First-principles data

r²SCAN molecular dynamics run on β-Si₃N₄(0001) with 6.0 NH₂ and 6.0 NH per nm² and a NH₂-for-F exchange density of 4.0 nm⁻², one impact of a neutral 50 eV Ar atom, perpendicular incidence, aimed 0.1 Å off the highest Si atom, path 0.54 Å from H (0.8 Å above the top) and 0.95 Å from N (at the top), substrate at 0 K, depths from the host's highest atom, positive downward, negative above (remark: one trajectory, not a mean) finished: gain in potential energy (at 29.5 fs) = 17.91 eV, gain in potential energy (at 31.7 fs) = 22.80 eV, gain in potential energy (at 57.2 fs) = 31.69 eV, gain in potential energy (at 74.9 fs) = 29.10 eV, gain in potential energy (at 92.5 fs) = 25.37 eV, gain in potential energy (at 126 fs) = 24.08 eV
r²SCAN molecular dynamics run on initially bare Mo(100), then modified (added F: 7.6 per nm²), recoil ejection of MoF from the surface, kick along the outward normal to the group MoF as a whole with ligands that it shared with its neighbours, which has 8 Mo-Mo and 1 F-Mo bonds to the surface and whose Mo lies 1.60 Å below the highest atom, 0.79 nm² cell at 0 K, one trajectory after a recoil of 7.767 eV finished: gain in potential energy (at 174.03 fs) = 6.41 eV, gain in potential energy (at 219.8 fs) = 6.53 eV
r²SCAN molecular dynamics run on p(2×2) asymmetric-dimer model of clean Si(100), one impact of a neutral 50 eV Xe atom, normal incidence, aimed 0.1 Å from the topmost Si atom, impact parameters 0.10 Å to top-layer Si and 1.82 Å to Si lying 1.4 Å below the top, slab temperature 0 K, depth measured from the topmost host atom (negative above it) (remark: one trajectory, not a mean) finished: gain in potential energy (at 42.3 fs) = 6.07 eV, gain in potential energy (at 54 fs) = 7.99 eV, gain in potential energy (at 111.3 fs) = 27.21 eV, gain in potential energy (at 228.4 fs) = 31.75 eV, gain in potential energy (at 354.4 fs) = 27.93 eV, gain in potential energy (at 522.4 fs) = 23.43 eV
r²SCAN molecular dynamics run on α-cristobalite SiO₂ (101), 4.9 OCH₃ nm⁻², one impact of a neutral 50 eV Ar atom, normal incidence, trajectory passing 2.00 Å from a H atom 1.9 Å above the top and 1.51 Å from a H atom 0.6 Å above the top, slab at 0 K, depth measured down from the host's highest atom, negative above it (remark: one trajectory, not a mean) finished: gain in potential energy (at 26.2 fs) = 3.73 eV, gain in potential energy (at 30.6 fs) = 3.50 eV, gain in potential energy (at 49 fs) = 6.42 eV, gain in potential energy (at 68.4 fs) = 27.29 eV, gain in potential energy (at 117.7 fs) = 19.81 eV, gain in potential energy (at 253.4 fs) = 9.22 eV
r²SCAN molecular dynamics run on bare Cu(100) surface, one impact of a neutral 25 eV Ar atom, normal incidence, aimed 0.1 Å from the topmost Cu atom, impact parameters 0.10 Å to top-layer Cu and 1.69 Å to Cu lying 1.8 Å below the top, slab temperature 0 K, depth measured from the topmost host atom (negative above it) (remark: one trajectory, not a mean) finished: gain in potential energy (at 1.2 fs) = -0.03 eV, gain in potential energy (at 7.1 fs) = -0.03 eV, gain in potential energy (at 13 fs) = 0.10 eV, gain in potential energy (at 19 fs) = 1.19 eV, gain in potential energy (at 25.5 fs) = 12.54 eV, gain in potential energy (at 27 fs) = 16.02 eV
r²SCAN molecular dynamics run on monolayer of WSe2, one impact of a neutral 25 eV Ar atom, incident along the normal, on a line that passes 1.12 Å from Se at the top and 1.16 Å from W 1.7 Å below the top, slab at 0 K, depths below the host's highest atom, negative above it (remark: one trajectory, not a mean) finished: gain in potential energy (at 459.4 fs) = 8.61 eV
r²SCAN molecular dynamics run on OH/H-terminated Si₀.₅Ge₀.₅(100), OH on dimer Si and H on dimer Ge, on alternate sides of the row, recoil ejection of GeH from the surface, GeH given a 8.068 eV kick as a whole normal to and out of the surface, 2 Ge-Ge and 1 Ge-Si bonds to the surface, Ge lying 2.09 Å below the top atom, 1.22 nm² lateral cell, 0 K, one MD run finished: gain in potential energy (at 11.8 fs) = 0.90 eV, gain in potential energy (at 23.8 fs) = 2.57 eV, gain in potential energy (at 38.8 fs) = 4.18 eV, gain in potential energy (at 57.61 fs) = 4.33 eV, gain in potential energy (at 81.94 fs) = 5.64 eV, gain in potential energy (at 108.11 fs) = 5.44 eV
r²SCAN molecular dynamics run on hydroxylated monoclinic HfO2(-111), with 2.3 terminal OH, 2.3 bridging OH and 2.3 H2O per nm², one impact of a neutral 50 eV Ar atom, incident along the normal, aimed at a point 0.1 Å from the highest Hf atom, on a line that passes 1.78 Å from O 1.0 Å below the top and 0.10 Å from Hf 2.1 Å below the top, slab at 0 K, depths below the host's highest atom, negative above it (remark: the pseudopotentials make the closest collision's repulsion too high; the total energy wasn't well conserved; one trajectory, not a mean) finished: gain in potential energy (at 0.8 fs) = -0.03 eV, gain in potential energy (at 5 fs) = -0.03 eV, gain in potential energy (at 9.2 fs) = 0.17 eV, gain in potential energy (at 13.4 fs) = 1.41 eV, gain in potential energy (at 17.6 fs) = 8.96 eV, gain in potential energy (at 23.1 fs) = 40.55 eV